DFT results

With DFT-r2SCAN, we obtain for TcRu2Si2 (technetium ruthenium silicide) (I4mm) a density of 9.29 g/cm³, an energy above competing phases of 46 meV/atom, a cohesive energy of 6.12 eV/atom and a states at Fermi level of 0.44 per eV per atom. With DFT-r2SCAN, we obtain for ferroelectric NaNO2 a density of 2.21 g/cm³, an energy above competing phases of 29 meV/atom and a cohesive energy of 3.82 eV/atom. Experiment gives it a density of 2.168 g/cm³ (given as specific gravity). With DFT-r2SCAN, we obtain for Li2SrSiS4 (I-42m) a density of 2.61 g/cm³, an energy above competing phases of -25 meV/atom and a cohesive energy of 4.26 eV/atom. Experiment gives it a density of 2.661 g/cm³ (tetragonal, X-ray density). Calculations on Sr2Ca2Hg intermetallic (I4/mmm) with DFT-r2SCAN yield a density of 3.71 g/cm³, an energy above competing phases of 31 meV/atom, a cohesive energy of 1.88 eV/atom and a states at Fermi level of 1.15 per eV per atom. Calculations on NiBe2Zn intermetallic (Fm-3m) with DFT-r2SCAN yield a density of 6.11 g/cm³, an energy above competing phases of 95 meV/atom, a cohesive energy of 3.62 eV/atom and a states at Fermi level of 0.29 per eV per atom. Calculations on Ti2Ga4Te (titanium gallium telluride) (P4/nmm) with r2SCAN+rVV10 yield a density of 7.00 g/cm³, an energy above competing phases of 32 meV/atom, a cohesive energy of 3.99 eV/atom and a states at Fermi level of 0.42 per eV per atom. With r2SCAN+rVV10, we obtain for RbKSe (Pnma) a density of 3.21 g/cm³, an energy above competing phases of -23 meV/atom and a cohesive energy of 2.79 eV/atom. With DFT-r2SCAN, we obtain for SrTmTl5Pb (Immm) a density of 10.98 g/cm³, an energy above competing phases of 49 meV/atom and a states at Fermi level of 0.56 per eV per atom. Calculations on Cs2CaSnO4 (cesium calcium tin oxide) (I-4) with DFT-r2SCAN yield a density of 4.56 g/cm³, an energy above competing phases of 57 meV/atom and a cohesive energy of 4.32 eV/atom. With r2SCAN+rVV10, we obtain for Bi5CuS8 (C2/m) a density of 6.69 g/cm³, an energy above competing phases of 22 meV/atom and a cohesive energy of 3.37 eV/atom. Calculations on SrCd2As2 (strontium cadmium arsenide) (P-3m1) with DFT-r2SCAN yield a density of 5.93 g/cm³, an energy above competing phases of -92 meV/atom and a cohesive energy of 2.72 eV/atom. With DFT-r2SCAN, we obtain for KSrNb2O6 (potassium strontium niobium oxide) (Fm-3m) a density of 5.24 g/cm³, an energy above competing phases of 7 meV/atom, a cohesive energy of 6.23 eV/atom and a states at Fermi level of 0.18 per eV per atom.